First-principles data

| crystal | symmetry | system | method | remark | result | measured |
|---|---|---|---|---|---|---|
| Ag2In2S3Te | C2 | - | PET-OMat-S (machine-learned potential) | - | Voigt–Reuss–Hill shear modulus 15.09 GPa; polycrystalline Young's modulus (Hill) 40.78 GPa; VRH Poisson's ratio 0.352; polycrystalline longitudinal sound velocity 3.607 km s⁻¹; aggregate shear-wave velocity VS 1.725 km s⁻¹; Debye temperature (elastic) 191.6 K | - |
| CdGeAs2 | I-42d | on the lattice of CdGeP2 | SCAN0 | - | computed band gap Eg 2.06 eV | unstrained CdGeAs2 (I-42d): band gap 0.53 eV (0 K) |
| Ba2PtCuSb2 | P-6m2 | - | MACE-MPA-0 (machine-learned potential) | - | C44 25.37 GPa; VRH Poisson's ratio 0.275; polycrystalline longitudinal sound velocity 3.412 km s⁻¹; aggregate shear-wave velocity VS 1.900 km s⁻¹; Debye temperature (elastic) 203.1 K | - |
| Eu2Zn2GeSn | P-6m2 | - | r2SCAN | doubtful: it relaxed to a cell whose proportions differ from the given one's by over 8% | V/N 24.6 Å^3/atom | - |
| C14H14N4O4 | P-1 | +3% equibiaxial strain in (001), other strain components zero | HSE06+D3(BJ) | - | computed direct band gap 3.170 eV | - |
| Cd4SeS3 | Cmmm | - | r2SCAN | - | V/N 21.0 Å^3/atom | - |
| InAl3Se4 | P63mc | - | rev-vdW-DF2 | - | V/N 26.2 Å^3/atom | - |
| Ba4CaO5 | I4/m | using the Sr4CaO5 cell parameters | MACE-MPA-0 (machine-learned potential) | - | C44 35.26 GPa; VRH Poisson's ratio 0.330; polycrystalline longitudinal sound velocity 5.767 km s⁻¹; aggregate shear-wave velocity VS 2.903 km s⁻¹; Debye temperature (elastic) 377.8 K | - |
| PtPdHgIn | Pmmm | at p = 8 GPa | PBEsol | - | electronic density of states near the Fermi level (within about 0.2 eV) 0.426 states/eV per atom; Fermi-surface average of vF 6.693 10⁵ m/s | - |
| NiPb4 | P3121 | using the NiSn4 cell parameters | r2SCAN | - | avg. NN distance rNN 2.701 Å; average distance from the Pb site to the atoms in its nearest-neighbour shell 2.964 Å | - |
| HfTa2W8 | C2/m | - | HSE06 | - | heat of formation -0.01 eV/atom | - |
| Na5NpO6 | C2/m | - | r2SCAN | - | frequency of the lowest Γ-point optical mode (negative values denote imaginary frequencies) 59.18 cm^-1; average ε∞ 3.213; polarization-averaged long-wavelength refractive index 1.792 | - |
| Nb3CrN4 | R-3m | - | SevenNet-l3i5 (machine-learned potential) | without LO-TO splitting | highest-frequency Γ mode without LO–TO splitting 562 cm^-1 | - |
| Hg2Cd2S2TeSe | P4/mmm | - | PBEsol | - | V/N 22.6 Å^3/atom | - |
| LiGeBiTe3 | P3m1 | - | HSE06 | - | computed band gap Eg 1.32 eV | - |
| ErV2 | P6/mmm | - | PBEsol+SOC | - | net spin moment 0.81 Bohr magnetons per atom | - |